Simulation summary

According to B2GP-PLYP-D3(BJ)//ωB97X-D3(BJ), the gas-phase dissociation Te(SiMe3)Cl → TeCl + SiMe3 (remark: not checked against measurements) has a BDE at 0 K of 2.89 eV.

According to HSE06 on r2SCAN+rVV10 geometries, polar orthorhombic (Pca21) Hf0.5Zr0.5O2 with Ge on 3.12% of the cation sites (stress-free, one quasi-random Zr16Hf15GeO64 cell, lowest unconstrained path found for polarization reversal in 32 formula units) has a theoretical energy band gap (at the transition state) of 5.9 eV.

According to HSE06 hybrid DFT, a N-on-Al antisite defect (N_Al) in AlN (charge -2, spin 1, about Cs symmetry, nucleus: N with 1 N at 1.33 Å, part of the defect and with the most spin) has an isotropic part of the nitrogen-14 hyperfine tensor of 25.6 MHz, an axial part b of the ¹⁴N hyperfine interaction (A∥ = a_iso + 2b) of -19.5 MHz, an e²Qq/h (¹⁴N) of 0.73 MHz, an asymmetry parameter of the electric-field-gradient (EFG) tensor of 0.75, a Voronoi spin population of the atom of 1.363 electrons and a spin-up minus spin-down s occupation in the atom's PAW sphere of 0.035 electrons.

According to r2SCAN+rVV10//rev-vdW-DF2, HN(CH3)2 adsorbed on the Si-terminated (112) surface of tetragonal WSi2 (remark: the same calculation in rev-vdW-DF2 missed its lab check) has an E_ads (negative if bound) of -1.62 eV and a formation energy referenced to gas-phase CH4, NH3 and H2 of 0.49 eV.

According to vdW-DF2, RuO4(ads) on TiN(111) with oxygen termination (1 ML, next nitrogen sites) and an H:O ratio of 1:3 in the terminating layer, H being bound to O (coverage 1.08 per nm², intact) (remark: partly dissociated, with a bond stretched by over 18%; an idealized termination; a bond of the surface opens) has a minimum O-Ti distance between adsorbate O and surface Ti of 1.80 angstrom.

According to DFT-LDA, polar orthorhombic (Pca21) ZrO2 with Al on 12.5% of the cation sites, Ge on 6.25% of the cation sites and compensating vacancies on 3.12% of the O sites (stress-free, one quasi-random Zr26Al4Ge2O62 cell, single domain, axis 1 the long one and 3 along the polarization as counted from fluorite) (remark: not checked against measurements; the polar phase is strongly distorted) has a stiffness tensor element c44 of 46 GPa, a stiffness tensor element c55 of 30 GPa and a stiffness tensor element c66 of 83 GPa.

According to r2SCAN+rVV10, a vacancy of O at the 180° domain wall on (100) in polar orthorhombic (Pca21) ZrO2 (with the tetragonal pattern reversed and the polar layers in register, charge +2, defect at (0.25, 0.75, 0.25) of the non-polar parent's cell, 3-fold O site, one defect per 51 Å² of wall) (remark: not checked against measurements; uncorrected for its images' field, which can attract the wall) has a defect energy offset between the two domains, magnitude of 0.004 eV.

At the LAK on r2SCAN geometries level, GaAs (space group F-43m) doped with 6.9×10²⁰ cm⁻³ Ge occupying 3.12% of the Ga sublattice (periodic array of neutral dopants, at the undoped r2SCAN lattice, no spin-orbit coupling) (remark: the same calculation in HSE06 missed its lab check) shows a theoretical electron-induced band gap change in the pristine host (jellium model, equal carrier density) of -0.007 eV.

According to LAK on r2SCAN geometries, an O atom (bonded to 1 Ga and 2 Zn; 3.29 Å from the defect) at an O vacancy holding one H (charge +1; as H on metal; the missing O was bonded to 1 Ga and 2 Zn; nearest metals Zn at 1.9 Å, Ga at 1.9 Å, Zn at 2.3 Å, Zn at 3.5 Å and In at 3.6 Å) in a-In–Ga–Zn–O with cation ratio In:Ga:Zn = 1:1:4 (remark: such values missed their lab check; a learned potential made the glass) has a C_Q(¹⁷O) of 5.41 MHz.

At the rev-vdW-DF2 level, Mo(110) with adsorbed MoOBr shows a shortest bond from adsorbate Mo to surface Mo of 2.43 angstrom, a nearest surface Mo distance from adsorbate Br of 2.70 angstrom, a nearest surface Mo distance from adsorbate O of 2.10 angstrom, a Mo-Br bond length of the adsorbed species of 2.53 angstrom and a Mo-O bond length of the adsorbed species of 2.10 angstrom.

At the r2SCAN + SOC level, OsSi in Pm-3m (remark: not checked against measurements) shows an electron-phonon mass enhancement parameter λ of 0.151, a λtr of 0.145 and an ωln (log-averaged phonon frequency) of 16.7 meV.

According to DFT (PBEsol), the Rh(210) surface vacancy (fcc) (in a larger cell of 180 sites, ideal cut) (remark: the same calculation in r2SCAN missed its lab check on pure metals' adatoms; this ideal face wouldn't be stable in equilibrium) has a barrier height for migration along the [001] direction of 1.25 eV and a diffusion barrier Em perpendicular to [001] of 1.25 eV.